Computed values

compound & space group & theory & result \\
\hline
ScF (scandium fluoride) & R-3m, No. 166 & r2SCAN & energy of formation -1.98 eV/atom \\
In$_2$BiAs (indium bismuth arsenide) & I-42d, No. 122 & r2SCAN & volume 33.1 Å³/atom \\
intermetallic Zr$_3$PdGa$_3$ & Cmcm, No. 63 & r2SCAN & volume 18.4 Å³/atom \\
Hf7IrO16 & P1 & r2SCAN & energy of formation -3.35 eV/atom \\